DFT results

LDA predicts that Ta4Se3S5 (Cm) (remark: doubtful: it includes the strain energy of another functional's geometry) has an energy of formation of -1.05 eV/atom.